ScMnCo₄ (space group F-43m, No. 216), in the unit cell of YMnCo₄ by LDA+U => net moment 1.39 μB/atom